First-principles data

When gaseous ZrCl3(Me-amd) (name: trichloro(N,N'-dimethylacetamidinato)zirconium) is calculated with binary-encounter-Bethe (BEB) theory on G0W0 levels//ωB97X-D3(BJ) (remark: not checked against measurements), the electron-impact ionization rate coefficient (Maxwellian electrons, kT = 2 eV) is 6.9e-16 m³/s, the electron-impact ionization rate coefficient (Maxwellian electrons, kT = 3 eV) is 6e-15 m³/s, the electron-impact ionization rate coefficient (Maxwellian electrons, kT = 5 eV) is 4e-14 m³/s and the electron-impact ionization rate coefficient (Maxwellian electrons, kT = 10 eV) is 2.1e-13 m³/s.

We ran DD-r2SCAN on a Ga–Al defect pair (Ga_{Si}–Al_{Si}) in silicon (Si) (total magnetic moment 1 μB for q = -1 and 0 μB for q = -2) (remark: the pair isn't bound at some charges; such values missed their lab check) and found that its relaxation energy (charge -1, from the geometry of charge -2) is 0.19 eV, its Huang Rhys factor (charge -1, from the geometry of charge -2) is 7.8, its effective phonon energy (charge -1, along the -1/-2 configuration coordinate) is 24 meV, its relaxation energy (charge -2, from the geometry of charge -1) is 0.21 eV, its Huang Rhys factor (charge -2, from the geometry of charge -1) is 7.4 and its effective phonon energy (charge -2, along the -1/-2 configuration coordinate) is 28 meV.

We ran LAK on r2SCAN geometries on an O atom (bonded to 3 Ga at 1.94 to 1.99 Å) in Ga-Zn-O in the amorphous phase (Ga:Zn at. ratio 2:1) (no defects, quench #3) (remark: such values missed their lab check; a learned potential made the glass) and found that its quadrupole coupling C_Q of ¹⁷O is 3.26 MHz.

We ran HISS on V_Ge near the SiO2/Si0.75Ge0.25(110) interface with Si0.75Ge0.25 coherently strained to Si (2.9 Å deep in Si0.75Ge0.25 from interface 1, site coordinated by 1 Ge and 3 Si) (remark: one site in one model; one charge is only metastable; the defect moves or rebonds away from this site; not converged with the cell's size; the same calculation in HSE06 missed its lab check) and found that its transition level above valence band of Si0.75Ge0.25 (+2/0) is -0.03 eV and its transition level above valence band of Si0.75Ge0.25 (-2/-3) is 1.62 eV.

When a Si atom (bonded to 3 O at 1.62 to 1.63 Å and 1 Si at 2.40 Å; 1.2 Å from the defect's centre; 2.9 Å into the amorphous SiO2 from the interface) at an O vacancy (charge 0; 1.9 Å into the amorphous SiO2 from the interface) in a stack of o-phase Hf0.5Zr0.5O2(100) on an amorphous SiO2 layer is calculated with PBEsol ΔSCF on HSE06 geometries (remark: atoms' shifts narrowly missed their lab check; one small model of the interface; the alloy is an ordered stand-in; the frozen core made Si's shifts 12% too large in test molecules), the core-level Si 2p binding-energy shift (relative to the mean line inside the amorphous SiO2 without the defect) is -0.62 eV, the initial-state part of the Si 2p shift (relative to the mean line inside the amorphous SiO2 without the defect) is 0.03 eV and the final-state (screening) part of the Si 2p shift (relative to the mean line inside the amorphous SiO2 without the defect) is -0.65 eV.

We ran GGA-PBEsol on Cu6Sn5 (space group C2/c, no. 15) (η′-phase structure, axes b < c < a, β = 98°, in shear on (100) along [010], other stresses relaxed) and found that its true shear stress (at 19.7% shear strain) is 6.19 GPa, its true shear stress (at 21% shear strain) is 6.16 GPa, its true shear stress (at 22.8% shear strain) is 6.00 GPa and its true shear stress (at 24.5% shear strain) is 5.04 GPa.

We ran r²SCAN on Mo impurity in titanium disilicide (TiSi2) (space group Cmcm, no. 63) (Δμi ≤ 0 and vacancy E_f ≥ 0 as the only bounds on the rich limits, no limits from other compounds) (remark: this method missed its lab check) and found that its equilibrium activation energy of diffusion by Ti vacancies, from its most stable site (Ti-rich) is 8.29 eV and its equilibrium activation energy of diffusion by Ti vacancies, from its most stable site (Si-rich) is 6.39 eV.

When the band of the antisymmetric C-H stretch of CH2 bonded to two C (2 modes per cell) at the reacting site after the step O-H* + Ir(MeCp)(chd) → O-Ir(chd)* + MeCpH (chd = 1,3-cyclohexadiene) on α-cristobalite SiO2(101) surface with 4.9 single silanol groups per nm² (cell area 1.6 nm²) is calculated with r2SCAN+rVV10 (remark: such values missed their lab check in r2SCAN+rVV10; the product may have lower forms), the harmonic wavenumber of the band's lowest mode is 3061 cm-1 and the harmonic wavenumber of the band's highest mode is 3084 cm-1.

When La on Zr's site next to N on O's site in monoclinic ZrO2 (space group P21/c) (charge -1, spin 1/2, on the O site with 4 Zr at a mean 2.21 Å, about C1 symmetry, nucleus: Zr with 6 O at 2.06 to 2.26 Å and 1 N at 2.28 Å, 2.28 Å from the atom with the most spin) is calculated with PBEsol on HSE06 geometries (remark: this charge is never the stable one), the quadrupole coupling eQVzz/h of ⁹¹Zr is -17.9 MHz and the net spin on the atom (in its Voronoi cell) is -0.003 electrons.

We ran PBEsol on r2SCAN+rVV10 geometries on a freestanding HfO2 membrane with (111) faces and 5 cation layers, derived from the centrosymmetric Pbcn polymorph (hkl in the 4.9 × 5.7 × 5.2 Å cell setting, NH-for-O substitution at 2 per 48 Å² on each face) (remark: not checked against measurements; the bare film is only metastable; it may have no barrier to the lower form; only metastable) and found that its energy change from the bare film (per O replaced by NH, taking up NH3 and giving off H2O, negative if favorable) is 0.972 eV.

When HCOOH(ads) → HCOO(ads) + H(ads) on chd-precovered (1.9 nm⁻²) Ru(0001) (1.59 nm² cell, chd: 1,3-cyclohexadiene) is calculated with r2SCAN+rVV10//rev-vdW-DF2 (remark: the same calculation in rev-vdW-DF2 missed its lab check on clean surfaces' barriers), the activation barrier from the adsorbed reactant is 0.10 eV and the reverse activation barrier from the separately adsorbed products is 1.63 eV.

When gaseous Mg(NHMe)(NEtMe) (name: (ethylmethylamido)(methylamido)magnesium) is calculated with G0W0@ωB97X-D3(BJ)//ωB97X-D3(BJ), the binding energy of occupied level 1 (counted from the highest, with levels of like energy grouped) is 7.6 eV.

When defect complex of an oxygen vacancy and an added hydrogen atom near the a-La2O3/a-SiO2 heterointerface (within non-crystalline La2O3, 0.5 Å from interface no. 1) is calculated with TASK (remark: one site in one model; the glass itself may hold the carrier; the passivant doesn't stay bonded at the defect; a nearby site is lower; a lower state of another sort isn't counted; includes a wider rearrangement of the stack; an unsure charge correction; the same calculation in HSE06 missed its lab check), the transition level above valence band of amorphous La2O3 (+3/+1) is 0.97 eV.

We ran harmonic transition-state theory on rev-vdW-DF2 on SiH3Cl* → SiH2Cl* + H* on the Si-terminated tetragonal WSi2(112) surface with 4.0 N(CH3)2/nm² preadsorbed (surface cell area 1.24 nm²) (remark: this method missed its lab check on clean surfaces' barriers) and found that its log10 of the forward rate constant in s⁻¹ (200 °C) is 4.6, its log10 of the forward rate constant in s⁻¹ (300 °C) is 5.8, its log10 of the forward rate constant in s⁻¹ (400 °C) is 6.7, its log10 of the backward rate constant in s⁻¹ (300 °C, per site at unit coverages) is 1.7 and its log10 of the reaction probability per collision from the gas (300 °C, if the layer doesn't block it) is -7.0.

We ran RPBE on tungsten carbide (WC) (space group P-6m2, no. 187) (structure type WC, tensile axis ∥ [10-11], other σij = 0) and found that its true tensile stress (at 1% tensile strain) is 6.14 GPa, its true tensile stress (at 2.5% tensile strain) is 14.8 GPa, its true tensile stress (at 5% tensile strain) is 27.2 GPa, its true tensile stress (at 7.5% tensile strain) is 36.6 GPa, its true tensile stress (at 10% tensile strain) is 42.6 GPa and its true tensile stress (at 12.5% tensile strain) is 43.8 GPa.

When the reaction SiH3CH2CHCH2* → CH2CHCH2* + SiH3* on Ni/Si-terminated NiSi(010) (axes b < a < c) is calculated with rev-vdW-DF2 (remark: a much lower path may exist), the C-Si distance in the transition state (breaking bond) is 2.48 Å, the magnitude of the transition state's imaginary frequency (rigid slab) is 174 cm-1, the net Bader charge on the adsorbate in the transition state is -0.35 e and the zero-point correction to the forward barrier is -0.04 eV.